{"compound": "Zn3GaO4", "space_group": "I-42m, no. 121", "system": "neutral oxygen vacancy defect, 32-atom simulation cell", "method": "r2SCAN meta-GGA", "average DOS within approximately ±0.4 eV of the Fermi level [states/eV per atom]": 0.087}